We ran r2SCAN on the (100) surface of Y3AlN in Pm-3m and found that its adsorption energy of whole H2 in r2SCAN is -0.27 eV.
We ran r²SCAN+U on a neutral O vacancy in inverse spinel NFO in #91 (O-rich) and found that its formation energy is 4.21 eV.
We ran r²SCAN+rVV10 on ordered Bi₂Te₁.₅S₁.₅ in #166 and found that its net magnetic moment is 0.00 μB/atom.
We ran r2SCAN on Lu₈CuGe₃O₂₀ in #1 (remark: the magnetic order is undecided) and found that its largest atomic moment is 1.02 μB, its magnetisation is 0.08 T and its lead of parallel spins over the best other order is -1 meV per magnetic atom.
We ran the study of a defect (r²SCAN+rVV10, against HSE06's band edges) on interstitial N in Ag2CdSnTe3S in Cm and found that its defect's formation energy in mid-gap, under the growth that favours it is 3.59 eV and its interstitial's formation energy in mid-gap, from its element is 2.56 eV.
We ran r2SCAN on Sr₃W₂O₉ (111) in #15 and found that its surface energy is 0.73 J/m2.
When NbTeSe in #11 is calculated with r²SCAN+D4, the barrier to sliding is 2.62 meV/Å² and the barrier to sliding, at the harder gap if there are two is 2.62 meV/Å².
When Tm3RhGe2 in Pnma is calculated with r2SCAN, the volume is 21.9 Å³/atom.
When TlNb₁₂Te₁₆ in #8 is calculated with r²SCAN+rVV10, the net magnetic moment is 0.00 μB/atom.
We ran r2SCAN on Ca₃AlN in #221 and found that its energy of the cheapest swap of two unlike atoms is 0.28 eV.
We ran HSE06 on MgZnSeS in #160 and found that its calculated band gap is 3.04 eV.
We ran r2SCAN on La₅In₂ in #15 and found that its formation energy is -0.39 eV/atom.
We ran HSEsol on Sn₃WO₆ in #15 and found that its net magnetic moment is 0.00 μB/atom.
We ran the study of a defect in DD-RSH-CAM (on r²SCAN+rVV10's structures) on the F interstitial in As₁₆S₁₇ in #1 and found that its defect's donor level by DD-RSH-CAM, below the conduction-band bottom is 1.95 eV, its defect's acceptor level by DD-RSH-CAM, above the valence-band top is 1.54 eV and its defect's deepest level by DD-RSH-CAM, from the nearer band edge is 1.48 eV.
When Sr₂₄Hf₆O₃₅Se (11̄0) in #1 is calculated with r2SCAN (remark: perhaps lowered by a distortion), the surface energy is 0.80 J/m2.
We ran r2SCAN on CrB-type YGe (111) in #63 and found that its surface energy is 1.01 J/m2.
We ran r²SCAN+rVV10 on ScGaO₃ in #185 and found that its volume is 10.8 Å³/atom.
When Nb₂CrB₂ in #127 is calculated with PBEsol, the bulk modulus is 279 GPa.
When Nb₃WMo₆ in #11 is calculated with r2SCAN, the formation energy is -0.10 eV/atom.
We ran the RPA on formation and cohesion (on r²SCAN's orbitals) on rock-salt silver(I) fluoride in #225 and found that its formation energy by the RPA is -1.02 eV per atom and its cohesive energy by the RPA is 2.75 eV per atom. Experiment gives AgF (Fm-3m) a formation enthalpy of -202.9 kJ/mol, or -1.051 eV/atom (298 K) and a cohesive energy of 571 kJ/mol (heats of formation).
When phosphorus in #12 is calculated with HSE06, the calculated least direct gap is 3.74 eV. As measured, P (black phosphorus, Cmce) has a band gap of 0.3 eV (bulk).
We ran r²SCAN+rVV10 on BiIn₂GaS₆ in #11 and found that its calculated least direct gap is 2.26 eV.
We ran r2SCAN on MgPd₆Sb in #225 and found that its bulk modulus is 157 GPa.
We ran r²SCAN+rVV10 on BiAl(BO3)2 in C2 and found that its density is 4.81 g/cm³, its energy above competing phases is 54 meV/atom and its cohesive energy is 6.09 eV/atom.
When RuSi₄P₄ (101) in #1 is calculated with r2SCAN (remark: may be polar), the surface energy is 1.49 J/m2.
We ran r²SCAN+rVV10 on PTO (013) in #38 and found that its surface energy is 1.13 J/m2.
We ran r2SCAN on the (102) surface of BeCdSi2As4 in I-4 and found that its surface energy is 0.76 J/m2.
We ran r2SCAN on Ti5VC3 in C2/m and found that its mean surface energy of the equilibrium shape is 2.17 J/m², its flatness of the equilibrium shape is 1, its elongation of the equilibrium shape is 1.01, its sphericity of the equilibrium shape is 0.89 and its formation energy of a 5 nm particle is -0.453 eV per atom.
When lanthanum stannate in #227 (ion: Cu, by: interstitial, directions: 1) is calculated with r²SCAN (on a learned potential's structures, which DFT didn't relax again where its forces were small, with any size correction from that potential's own relaxations), the migration barrier for interstitial Cu along the easiest path is 1.627 eV.
When zinc(II) oxide is calculated with r2SCAN, the electronic permittivity by r2SCAN is 4.37. In experiments on it, the electronic permittivity is 3.7.
We ran derived from a search for surface states (r²SCAN) on LuInO3 in P63cm and found that its share of the crystal's semilocal gap that the face keeps is 98 %.
When Sn5Se4 in P21/c is calculated with HSE06, the calculated band gap is 0.35 eV.